First-principles data

Formula, Symmetry, Theory, Remark, ΔE_f [eV atom⁻¹], expt.
monoclinic Sn2SrCs2Se4, C2/m, LDA, doubtful: it includes the strain energy of another functional's geometry, -1.09, -
CsZnAs, P-6m2, r²SCAN, -, -0.57, -
orthorhombic CdNa2Br2Cl2, Cmmm, PET-OMAD-S (machine-learned potential), -, -1.46, -
trigonal Si2Te3, P-31m, rVV10, -, 0.05, Si2Te3 (P-31c): formation enthalpy -18.6 kcal/mol (298 K)